DFT results

Calculations on *IrCl3 → *IrCl2 + *Cl on CH3*-precovered Ir(111), 7.8 CH3* nm⁻² (A = 1.03 nm²) with harmonic transition-state theory on rev-vdW-DF2 (remark: this method missed its lab check on clean surfaces' barriers; may be too fast, as any rise to the separated fragments isn't counted) yield a log10 kf(200 °C) in s⁻¹ of 5.6, a log10 kf(300 °C) in s⁻¹ of 6.9, a log10 kf(400 °C) in s⁻¹ of 7.8 and a log10 of the reactive sticking coefficient at 300 °C, neglecting site blocking by the layer of 0.0.

With harmonic transition-state theory on rev-vdW-DF2, we obtain for the reaction Ru(CH2CHCHCH2)(PhEt)* → Ru(cyclo[C(CH2CH2)CHCHCHCHCH])(CH2CHCHCH2)* + H* on Ru(10-15) precovered with 1.2 PhEt per nm² (1.69 nm² cell, PhEt: ethylbenzene) (remark: this method missed its lab check on clean surfaces' barriers; the barrier may be too high, as the path starts above the reactants' lowest state; may be too fast, as any rise to the separated fragments isn't counted) a log10 of the reactive sticking coefficient at 300 °C, neglecting site blocking by the layer of 0.0.

With r²SCAN+rVV10, we obtain for the band of the antisymmetric N-C stretch of CH3 bonded to N (mixed with the bend of OH bonded to two Al; rock of CH3 bonded to N; one mode per cell) at the reacting site before the step O-H* + O-SiMe2(NMe2)* → (O)2SiMe2* + HNMe2 (earlier: SiMe2(NMe2)2 binds at O-H and loses NMe2 as HNMe2) on α-Al2O3(0001) (hydroxylated, bridging OH: 15.3 nm⁻²) (simulation cell of 1.4 nm²) (remark: such values missed their lab check in r2SCAN+rVV10) a harmonic normal-mode frequency of 1199 cm⁻¹.

Calculations on cleavage on the (100) plane of HfO2 (space group Pca21) (polar orthorhombic structure, axes b < c < a, cut between atomic planes 0.17 Å apart, with O outermost on both sides) with r2SCAN (remark: not checked against measurements) yield an unrelaxed cleavage energy (total for both faces) of 4.94 J/m2, a maximum traction under rigid separation of 39.3 GPa, a crack opening at the maximum of the traction–separation curve of 0.49 Å and a rigid decohesion energy per bond crossing the cleavage plane of 0.78 eV.

With DD-r²SCAN, we obtain for the complex formed by oxygen at an interstitial site and a silicon-on-carbon antisite defect (O(i)–Si(C)) in 4H-silicon carbide (space group P63mc, no. 186) (k configuration on the C sublattice, M(q = +1) = 1 μ_B, M(q = 0) = 0 μ_B) (remark: one charge is never the lowest (negative U); such values missed their lab check) an Eem^vert (e⁻ capture, initial q = +1) of 1.34 eV, a vertical optical ionization energy, electron to the conduction band, initial charge state 0 of 2.94 eV, a vertical photoluminescence energy for hole capture at charge 0 of 0.56 eV and an optical ionization energy (vertical) for hole detrapping from charge +1 of 2.17 eV.

With rev-vdW-DF2//r²SCAN+rVV10, we obtain for the reaction O-Pd(acac)* + N2H4 → O-Pd(NHNH2)* + Hacac (co-reactant's ligand exchange; following O-H* + Pd(acac)2 → O-Pd(acac)* + Hacac; the grafted Pd is bonded to one O and one OH of the surface) on α-cristobalite SiO2(101) with a single-silanol density of 4.9 nm⁻² (simulation cell of area 1.63 nm²) (remark: r2SCAN+rVV10 missed its lab check on barriers; a barrierless path may exist; the path ends above the lowest product, and the step's own rise may be far lower) an overall ΔE‡ including the desorption step (greatest rise from any state to any that follows it) of 2.38 eV.

Calculations on a bromine substitutional on oxygen (Br(O)) in molybdite (molybdenum(VI) oxide) (Wyckoff 4c, CN = 1 (Mo), d_avg = 1.67 Å) with DD-RSH-CAM yield a r_min(Br–Mo), charge state q = +1 of 2.27 Å, a bromine displacement from the lattice site in the +1 charge state of 0.28 Å, a r_min(Br–Mo), charge state q = 0 of 2.34 Å and a bromine displacement from the lattice site in the 0 charge state of 0.29 Å.

Calculations on the isolated neutral Lu–Pb diatomic system (lowest electronic state obtained, classical binary collision, repulsive part of the potential only, energy in the centre-of-mass frame) with scalar-relativistic r²SCAN (remark: not checked against measurements) yield an elastic momentum-transfer cross section Qm at 100 eV of 5.90 Å², an elastic momentum-transfer cross section Qm at 300 eV of 3.82 Å², an elastic momentum-transfer cross section Qm at 1000 eV of 2.24 Å² and an elastic momentum-transfer cross section Qm at 3000 eV of 1.31 Å².

With r2SCAN, we obtain for FE-phase ZrO2 (Pca21) with [Al] = 12.5% of cation sites, compensating [V_O] = 3.12% of O sites and the dopants filling consecutive cation c-planes one by one (at zero stress, Zr28Al4O62 supercell without domain walls, tensor axes: 1 long axis, 3 along P (P = 0 in fluorite)) (remark: not checked against measurements; the polar phase is strongly distorted) a clamped-film piezoelectric coefficient d33,f along c of -3.23 pm/V.

With ωB97X-D3(BJ), we obtain for the NiHCl + SiH4 → NiH2 + SiH3Cl TS (ligand exchange, gas phase) (triplet pathway) a magnitude of the imaginary vibrational frequency of 187 cm⁻¹, a r(Ni–Si) for the extra bond linking the two reactants of 2.86 Å, a Ni-Si Mayer bond order (extra bond between the reactants) of 0.21, a sum of Hirshfeld atomic charges Σq over the fragment from reactant 1 of 0.04 e and a net spin population (α − β) on the first reactant moiety of 1.84.

Calculations on the TS of the silylation HfI4(g) + SiH2Cl2(g) → Hf(SiHCl2)I3(g) + HI(g) (singlet reaction channel) with ωB97X-D3(BJ) yield a magnitude of the imaginary vibrational frequency of 404 cm⁻¹, a r(Hf–Cl) for the extra bond linking the two reactants of 2.69 Å, a Hf-Cl Mayer bond order (extra bond between the reactants) of 0.43 and a sum of Hirshfeld atomic charges Σq over the fragment from reactant 1 of 0.01 e.

With PBEsol on HSE06 geometries, we obtain for the complex formed by a tin substitutional on indium and a magnesium substitutional on indium (Sn(In)–Mg(In)) in cubic indium(III) oxide (charge +1, spin 1/2, on the In site with 6 O at a mean 2.18 Å and the In site with 6 O at a mean 2.19 Å, about C1 symmetry, nucleus: Sn with 6 O at 2.06 to 2.10 Å, part of the defect, 5.13 Å from the atom with the most spin) a spin density integrated over the atom's Voronoi cell of 0.000 electrons.

With r²SCAN+rVV10//rev-vdW-DF2, we obtain for the reaction Sc(Cp)* → Sc(cyclo[CCHCHCHCH])* + H* on Al/Sc-terminated Al3Sc(111) precovered with 6.9 Sc per nm² (A = 1.16 nm²) (remark: the same calculation in rev-vdW-DF2 missed its lab check on clean surfaces' barriers; may include the slab's own magnetism; the program warned about an electronic state) an activation barrier relative to the adsorbed reactant of 0.49 eV and an Ea of the reverse step, with the products adsorbed apart as the reference of 1.41 eV.

With PBEsol on HSE06 geometries, we obtain for a manganese substitutional on silicon (Mn(Si)) in zinc-blende SiGe (an ordered alloy, charge 0, spin 3/2, about C3v symmetry, nucleus: Ge with 4 Si at 2.40 to 2.41 Å, 6.05 Å from the atom with the most spin, mean of 6 alike) (remark: may be spin-contaminated; sensitive to the k-mesh) a spin density integrated over the atom's Voronoi cell of -0.015 electrons.

Calculations on the band of the Mo-Si stretch of Si bonded to Mo and three Si (mixed with the motion of the slab's own bonds; one mode per cell) at the reacting site after the step Si-H* + Mo(NtBu)2(NMe2)2 → Si-Mo(NtBu)2(NMe2)* + HNMe2 on Si(100)-(2×1), with one H on each dimer atom (1.2 nm² cell) with PBEsol (remark: the product may have lower forms) yield a harmonic normal-mode frequency of 373 cm⁻¹.

With PBEsol, we obtain for the complex formed by the aluminum vacancy and a titanium substitutional on aluminum (V(Al)–Ti(Al)) in AlAs (aluminum arsenide) (ground-state configuration along the migration path) (remark: not checked against measurements) a relaxation volume in charge state -2 with the Fermi level at the valence band maximum of -12.9 Å³ and a charge-state -2 relaxation volume, Fermi level pinned to the conduction band edge of -5.5 Å³.

With PBEsol, we obtain for in-plane diffusion of Ti in the Σ3 (112)/[1-10] symmetric tilt GB of BCC Mo (remark: the same calculation in r2SCAN missed its lab check) an Em of the Ti–vacancy complex on Mo sites, ∥ [1-10] of 1.37 eV and an Em of the Ti–vacancy complex on Mo sites, ∥ [11-1] of 1.23 eV.

Calculations on a sulfur substitutional (S(C)) in diamond (carbon) (charge -1, spin 1/2, about C2v symmetry, nucleus: C with 4 C at 1.52 to 1.55 Å, 3.75 Å from the atom with the most spin, mean of 4 alike) with HSE06 (remark: probably depends on the cell's size) yield a carbon-13 contact hyperfine coupling of 26.7 MHz, a dipolar ¹³C hyperfine coupling constant T (A∥ = a_iso + 2T) of 1.03 MHz, a spin density integrated over the atom's Voronoi cell of 0.012 electrons, a local s-channel spin population (PAW-sphere projection) of 0.004 electrons and a local p-channel spin population (PAW-sphere projection) of 0.005 electrons.

Calculations on the complex formed by a manganese substitutional on gallium and a fluorine substitutional on nitrogen (Mn(Ga)–F(N)) in GaN (gallium(III) nitride) (charge +2, spin 2, about Cs symmetry, nucleus: Ga with 4 N at 1.93 to 1.98 Å, 3.13 Å from the atom with the most spin, mean of 2 alike) with HSE06 (remark: the isotropic part lacks core polarization) yield a gallium-69 hyperfine parameter along the principal axis of weakest coupling of 8.33 MHz, a ⁶⁹Ga A-tensor eigenvalue of intermediate magnitude of 8.74 MHz and a gallium-69 hyperfine parameter along the principal axis of strongest coupling of 10.5 MHz.

Calculations on the complex formed by the aluminum vacancy and a sulfur substitutional on nitrogen (V(Al)–S(N)) in AlN (aluminum nitride) (M_tot = 3 μ_B at q = +1, M_tot = 2 μ_B at q = 0) with DD-r²SCAN (remark: the spin is unsure; such barriers missed their lab check, and real ones can be far lower) yield a ΔEb for hole capture, q = 0 (classical, from potential energy curves along the configuration coordinate) of 0.55 eV and a non-radiative hole-capture barrier by Marcus theory, starting from charge state 0 of 0.50 eV.

Calculations on adsorbed Ni(CO)4 on the Ni-terminated δ-phase Ni2Si(100) slab (lattice parameters b < a < c) with a preadsorbed Si coverage of 13.4 nm⁻² (A = 1.05 nm²) with RPBE//rev-vdW-DF2 (remark: the same calculation in rev-vdW-DF2 missed its lab check on clean surfaces; the surface itself rearranges) yield a chemisorption or physisorption energy (negative if bound) of 0.22 eV.

With r²SCAN+rVV10, we obtain for the reaction H* + H* → H2(g) (recombinative desorption) at two bonded surface atoms (Ga-H and As-H) on (110)-oriented GaAs with an otherwise clean surface and +3.0% in-plane biaxial strain (surface supercell of 1.44 nm²) a Bader charge on the reacting As atom in the transition state of -0.56 e and a Bader charge on the reacting Ga atom in the transition state of 0.79 e.

Calculations on a silver substitutional on germanium (Ag(Ge)) in rutile germania (total magnetization (μB): 0 for q = +1, 1 for q = 0, metastable minimum for q = +1) with HISS (remark: such values missed their lab check) yield a 0 K emission peak width (FWHM) for capture of a CBM electron by the +1 charge state of 0.67 eV.

Calculations on anatase TiO2 (I41/amd) containing 9.1×10²⁰ cm⁻³ substitutional F on O sites (1.56% site fraction) (periodic dopants in charge state q = 0, undoped lattice parameters from r2SCAN, w/o SOC) with TASK on r²SCAN geometries (remark: not checked against measurements) yield an rms electron–defect scattering matrix element of the dopant multiplied by supercell volume Ω, for q = 0.66 Å⁻¹ at 0.12 eV from the conduction band edge of 7 eV Å³.

Calculations on a surface Cu atom (bonded to 8 Cu, and to O of the adsorbate; 0.1 Å above the adsorbate-free surface's top heavy atom) beside intact adsorbed HCOOH on clean Cu(100) (coverage = 0.99/nm2) with PBEsol ΔSCF on r²SCAN+rVV10 geometries yield a Cu 2p3/2 BE (vs. EF, one-point calibration to experiment) of 932.39 eV and a Cu 2p3/2 binding energy shift relative to the substrate peak of -0.42 eV.

With r²SCAN with semicore states, we obtain for an O atom (bonded to 1 In and 2 Ga at 1.81 to 2.09 Å) in amorphous In-Ga oxide (In:Ga = 1:5) (defect-free, quenched sample 4) (remark: such values missed their lab check; a learned potential made the glass) a NQCC C_Q for ¹⁷O of 6.43 MHz.

Calculations on the CH3CHCH2 adsorbate on the Si/Ti-terminated Ti5Si3(0001) facet with optB88-vdW//rev-vdW-DF2 (remark: the same calculation in rev-vdW-DF2 missed its lab check on binding energies; the program warned about an electronic state) yield an adsorption Gibbs free energy ΔG_ads(T, p) at T = 200 °C and p = 10 Pa, harmonic approximation of -0.53 eV, an adsorption Gibbs free energy ΔG_ads(T, p) at T = 300 °C and p = 10 Pa, harmonic approximation of -0.26 eV and an adsorption Gibbs free energy ΔG_ads(T, p) at T = 400 °C and p = 10 Pa, harmonic approximation of 0.01 eV.

With LC-ωPBE-D3(BJ)/SMD//B3LYP-D4, we obtain for the aqueous cleavage of the Ge-Si bond of GeH(OH)2-SiH3 (a cluster model of SiGe) by NH2O⁻ (3 further explicit waters, etchant at 1 mol/L, associative path) (remark: this method missed its lab check; ωB97M-V's barriers for Ge and SiGe are far above those from measured etch rates) a maximum Gibbs energy rise from the reactants or any minimum to a later transition state at 25 °C of 102.1 kJ/mol and a decadic logarithm of the Eyring–Polanyi rate per bond in s⁻¹ at 25 °C with etchant at 1 mol dm⁻³ of -5.1.

Calculations on He trapped at a vacancy of Mo in MoN (space group Pnma) with PBEsol on rescaled r²SCAN geometries (remark: not checked against measurements) yield a common logarithm of the vacancy content per matrix atom that puts half of the He in He–vacancy complexes at 100 °C of -50.2, a common logarithm of the vacancy content per matrix atom that puts half of the He in He–vacancy complexes at 400 °C of -28.1 and a common logarithm of the vacancy content per matrix atom that puts half of the He in He–vacancy complexes at 800 °C of -17.9.

Calculations on SiHCl3 adsorbed on silicon-terminated RhSi(011) with the MnP structure (lattice axes b < a < c) and a precoverage of 12.6 Si per nm² (A = 1.58 nm²) with rev-vdW-DF2 (remark: this method missed its lab check on clean surfaces; the search may have missed a lower arrangement of the layer; it binds differently on the clean surface) yield a coverage-induced change in adsorption energy from the clean surface (positive if weaker) of 0.05 eV.

With PBEsol, we obtain for Mo6 cluster adsorbed on the clean (-111) surface of monoclinic ZrO2 (without surface reaction) (remark: the same calculation in r2SCAN+rVV10 missed its lab check) a total energy difference, heaped or upright configuration minus flat-lying configuration of -1.37 eV.

Calculations on the second intermediate in the aqueous cleavage of the In-O bond of the In2O3 model cluster InCl2(H2O)-OIn(OH)2(H2O) by H2O2 with no O-O bond scission (3 further explicit waters, etchant at 1 mol/L, a path on which the metal first binds the new group; at this point: with the bond whole and a new group other than water on the metal) with B3LYP-D4/C-PCM yield an In-O bond distance (bond to the leaving group) of 2.175 Å.